Calculated properties

When the reaction RuO(Cp)* → RuO* + (Cp)* on Ru(10-15) is calculated with RPBE//rev-vdW-DF2 (remark: the barrier may be too low, as DFT didn't follow the whole path), the intrinsic activation energy of the surface step, from the adsorbed reactant is 0.40 eV.

When the reaction Hf(MeCp)2Me(OMe) → Hf(MeCp)2(OMe)* + Me* (Hf(MeCp)2Me(OMe) = methoxo(methyl)bis(methylcyclopentadienyl)hafnium) at a full inhibitor layer of butanal (bound by butanal → C4H7O* + ½ H2; 4.0 per nm²) on clean (110) facet of W (1.48 nm² periodic slab, gas held at 10 Pa) is calculated with transition-state theory on r2SCAN+rVV10 (remark: not checked against measurements; an unconfirmed saddle; the product can fall back, so it assumes a further step that takes 1 s; with estimated vibrations), the log10 of net reaction events per site per second at 150 °C, disregarding competing reactions is -29.9, the log10 of net reaction events per site per second at 250 °C, disregarding competing reactions is -27.5 and the log10 of net reaction events per site per second at 350 °C, disregarding competing reactions is -25.8.